With HISS, we obtain for P_Se in Sc5CSe4 in I4/m (1 of 12 replaced) an electronic DOS in a window of about ±0.4 eV centered on the Fermi energy of 0.330 states/eV per atom.
Calculations on Li_Al (next to 1 C and 3 N) in Al8C3N4 in R-3m (1 of 24 replaced) with r²SCAN yield an electronic DOS in a window of about ±0.4 eV centered on the Fermi energy of 0.135 states/eV per atom.
With HSE, we obtain for Ga substituting for Al in Ag7Al in Fm-3m (1 in 4) (remark: doubtful) an electronic DOS in a window of about ±0.4 eV centered on the Fermi energy of 0.203 states/eV per atom.
With r²SCAN, we obtain for neutral N_C in Hf2ZrC2N in P-3m1 (cell size N_atoms = 24) an electronic DOS in a window of about ±0.4 eV centered on the Fermi energy of 0.180 states/eV per atom.
With BLYP, we obtain for Ge substituting for Sb in Nb2CSb in R-3m (1 in 13) an electronic DOS in a window of about ±0.4 eV centered on the Fermi energy of 0.674 states/eV per atom.
With HSE, we obtain for Mg_Ag in La2RuAgC in P4/mmm (1 of 6 replaced) an electronic DOS in a window of about ±0.4 eV centered on the Fermi energy of 0.403 states/eV per atom.
Calculations on In_Al (5-fold site) in YAg2Al2 in Cmme (1 of 12 replaced) with GGA-PBEsol yield an electronic DOS in a window of about ±0.4 eV centered on the Fermi energy of 0.509 states/eV per atom.
With HSE, we obtain for Pd_Ru in skutterudite NdRu4Sb12 (12.5% Pd substitution) an electronic DOS in a window of about ±0.4 eV centered on the Fermi energy of 0.153 states/eV per atom, a degree of spin polarisation around EF of 67.36 %, a net μ_spin per cell of 6.001 Bohr magnetons and a maximum local spin moment of 3.149 Bohr magnetons.